{"compound": "Ta4CoNi", "space_group": "Cccm", "method": "PET-OMat-S (machine-learned potential)", "ΔEf [eV/atom]": -0.2}
{"compound": "Mg6Ba2Si2Ge", "space_group": "Ima2", "method": "PBEsol", "ΔEf [eV/atom]": -0.3}
{"compound": "PdFe3", "space_group": "Immm", "method": "PBEsol", "ΔEf [eV/atom]": 0.1}
{"compound": "Ni5Co2SiGe3", "space_group": "P3m1", "method": "TM", "remark": "doubtful: it includes the strain energy of another functional's geometry", "ΔEf [eV/atom]": -0.3}
{"compound": "CuUP2", "space_group": "I4/mmm", "method": "PET-OMat-S (machine-learned potential)", "ΔEf [eV/atom]": -0.7}
{"compound": "V6MnRu", "space_group": "P4/mmm", "method": "r2SCAN", "ΔEf [eV/atom]": -0.2}
{"compound": "GaLaCaGe", "space_group": "Amm2", "method": "vdW-DF3-opt1", "ΔEf [eV/atom]": -0.7}
{"compound": "PbSrH6", "space_group": "R-3", "method": "r2SCAN", "ΔEf [eV/atom]": 0.2}
{"compound": "Ag3V", "space_group": "P6_3/mmc", "method": "PBEsol", "ΔEf [eV/atom]": 0.3}
{"compound": "chromium monoboride", "space_group": "P6_3/mmc", "experiment": "CrB (orthorhombic, Cmcm): formation enthalpy -75.4 kJ/mol", "method": "vdW-DF-cx", "ΔEf [eV/atom]": 0.0}
{"compound": "Hf2FeSi", "space_group": "Amm2", "method": "r²SCAN+rVV10", "remark": "doubtful: it includes the strain energy of another functional's geometry", "ΔEf [eV/atom]": -0.5}
{"compound": "MoMnPb2O6", "space_group": "I4/m", "method": "PBEsol", "ΔEf [eV/atom]": -1.6}